binary-encounter-Bethe (BEB) theory on Hartree-Fock orbitals with an ωB97M-V threshold gives gaseous MoCpH(CO)3 (name: tricarbonyl(cyclopentadienyl)hydridomolybdenum) (remark: not checked against measurements; Hartree-Fock's electronic state may differ from DFT's) a total electron-impact ionization cross section at 8 eV of 0.0210 Å², a total electron-impact ionization cross section at 10 eV of 0.544 Å², a total electron-impact ionization cross section at 12 eV of 1.69 Å², a total electron-impact ionization cross section at 15 eV of 3.52 Å², a total electron-impact ionization cross section at 20 eV of 7.50 Å² and a total electron-impact ionization cross section at 30 eV of 14.6 Å². r2SCAN+rVV10 predicts that the band of the antisymmetric C-H stretch of CH3 bonded to N (the higher in wavenumber of 2 such; 3 modes per cell) at the reacting site after the step N-H* + Hf(NMe2)4 → N-Hf(NMe2)3* + HNMe2 on β-Si3N4(0001) with 6.0 NH2 and 6.0 NH per nm² (1.5 nm² cell) (remark: the product may have lower forms) has a mean length of the stretching bonds of 1.094 Å and a Cartesian force constant between the bond's two atoms (along the bond) of 29.2 eV/Å². optB88-vdW//rev-vdW-DF2 gives the Si-terminated TiSi(210) slab with NH3 adsorbed (bulk axes b < c < a) (remark: the same calculation in rev-vdW-DF2 missed its lab check on binding energies) a harmonic free energy of adsorption at 10 Pa (200 °C) of -0.08 eV, a harmonic free energy of adsorption at 10 Pa (300 °C) of 0.14 eV and a harmonic free energy of adsorption at 10 Pa (400 °C) of 0.35 eV. DD-r2SCAN gives O on N's site next to a vacancy of Al in wurtzite AlN (P63mc) (in its lowest form at each charge) (remark: not checked against measurements) a relaxation volume (charge -2, Fermi level at the valence band top) of 3.5 Å³, a relaxation volume (charge -2, Fermi level at the conduction band bottom) of -10.6 Å³, a slope of the formation energy with tensile biaxial strain in the (001) plane (charge -2, Fermi level at the valence band top) of -340 meV/%, a slope of the formation energy with tensile strain under uniaxial stress along [100] (charge -2, Fermi level at the valence band top, minimum over orientations) of -127 meV/% and a slope of the formation energy with tensile strain under uniaxial stress along [100] (charge -2, Fermi level at the valence band top, maximum over orientations) of -109 meV/%. r²SCAN gives Si_Ni–Ni_i complex in Ni3 Si1 (#221) (most stable configuration found) a relaxation volume (128-site supercell) of 20.1 Å³, a Bader charge of the antisite Si atom of 0.79 e and a Bader charge of the interstitial Ni atom of -1.07 e. r²SCAN gives the 18 Zn atoms in amorphous In-Ga-Zn oxide (In:Ga:Zn = 2:1:1) (defect-free, quenched sample 4) (remark: such values missed their lab check; a learned potential made the glass) a mean size of the quadrupole coupling C_Q of ⁶⁷Zn (over all) of 20.6 MHz, a mean size of the quadrupole coupling C_Q of ⁶⁷Zn (over the 12 bonded to 4 O) of 21.4 MHz and a mean size of the quadrupole coupling C_Q of ⁶⁷Zn (over the 6 bonded to 5 O) of 19.1 MHz. GGA-PBEsol predicts that substitutional Sc on the Mo site at the 1/2⟨111⟩ screw dislocation in Mo (#229) (Burgers vector b = 1/2⟨111⟩, ξ = ⟨111⟩, linear defect density of 1 per 8.1 Å) has a distance from Sc to its nearest atom (in the bulk) of 2.76 Å and a Löwdin charge of Sc (in the bulk) of 0.14 e. r²SCAN predicts that a Zn atom (with a share of the trapped electrons; neighbours O at 1.96, 2.05 and 2.05 Å; nearest metal In at 2.70 Å; 3.64 Å from the defect) at interstitial H (charge -1; as a hydroxyl; nearest metals Zn at 2.5 Å, In at 2.9 Å, Ga at 3.3 Å, Ga at 3.4 Å and Zn at 3.6 Å) in low-density non-crystalline InGaZnO4 (mass density 4.75 g/cm³) (remark: not checked against measurements; a learned potential made the glass; it may ionize in a larger cell; metals trap two of the electrons, and in HSE06 such forms are almost never as stable as charge +1; without the cell's charged background, about 0.2 eV higher per unit of positive charge; with the core hole its sign may differ) has an initial-state Zn 1s binding-energy shift (relative to its element's mean in the defect-free film) of 0.55 eV and an initial-state Zn 1s binding-energy shift (relative to the same atom without the defect) of 0.82 eV. transition-state theory on HSE06-D3(BJ)//r2SCAN+rVV10 predicts that the reaction [C4H9S]* + HfCl4 → Cl* + [C4H9S]HfCl3 at a full inhibitor layer of butanethiol (bound by BuSH + OH* → C4H9S* + H2O; 5.6 per nm²), less one molecule per cell, on OH-covered Cu2O(100) (5.6 bridging OH per nm²), a model for native Cu oxide (1.43 nm² supercell, gas pressure 10 Pa) (remark: not checked against measurements; from a constrained structure, not a true saddle; the true top may be higher; with estimated vibrations) has a log10 of the rate constant of the reaction from the adsorbed state in s⁻¹ (250 °C) of -7.8. detailed balance with unit sticking on rev-vdW-DF2 gives SiI3OC(CH3)(CHC(CH3)(O)) adsorbed on Co/Si-terminated CoSi2(110) (remark: this method missed its lab check on binding energies; a lower, chelated state may have been missed) a log10 of the desorption rate constant in s⁻¹ (200 °C) of -2.1, a log10 of the desorption rate constant in s⁻¹ (300 °C) of 1.8 and a log10 of the desorption rate constant in s⁻¹ (400 °C) of 4.6. HSE06 at r2SCAN's lattice predicts that the C_Si–Al_Si complex in alpha-quartz SiO2 (charge -1, C1 symmetry, local vibrational mode: the 2nd highest of 5, in a phonon gap) (remark: its lab check passed, but had no case like this) has a harmonic wavenumber of 990 cm-1. HSE06 ΔSCF on r2SCAN+rVV10 geometries predicts that an I atom (bonded to Ta; I-Ta 2.65 Å; one of 3 alike) of gaseous tantalum pentaiodide (TaI5) (molecule in isolation) (remark: its lab check passed, but lacked some of these elements) has a core-level I 3d5/2 binding energy (from the vacuum level, calibrated to one measured line) of 626.22 eV and a core-level I 3d5/2 binding-energy shift (relative to I bonded to H in gaseous HI) of -1.34 eV.